* interstitial C at the asymmetric 22° grain boundary (10 -9 -1 7)/(5 -11 6 7) in hcp Ru, site ranked 1 of 101 from the most stable by a learned potential, 0.84 solute atoms per nm²: r2SCAN (remark: the solute changed the boundary's structure; may depend on the cell's size) nearest-neighbor C-Ru distance (shortest) 2.02 Å, Bader charge on the carbon solute -0.76 e, Voronoi volume of the C solute 10.1 Å^3
* AlRu [Pm-3m], C bound to the Al vacancy, carbon with 4 Ru and 1 Al in its coordination shell: r2SCAN shortest C-Ru interatomic distance 2.02 Å, shortest C-Al interatomic distance 2.10 Å, C–vacancy distance (vacancy on the nearest ideal Al site) 1.14 Å